DFT results

| Formula | Space group | Case | Theory | Result |
|---|---|---|---|---|
| Cu<sub>3</sub>SbTe<sub>4</sub> | I-42m | - | r2SCAN+rVV10 | energy of formation -0.1 eV per atom |
| Cd<sub>5</sub>Al<sub>2</sub>Te<sub>8</sub> | I-4m2 | neutral Va<sub>Cd</sub> center | r2SCAN+rVV10 | change of the net moment by a vacancy 0.00 μB |
| LaPtAu | Pmma | - | r2SCAN+rVV10 | shear modulus 27 GPa; Young's modulus 75 GPa |
| Y4HfN4 | R-3m | - | HSE06 | calculated band gap 0.0 eV |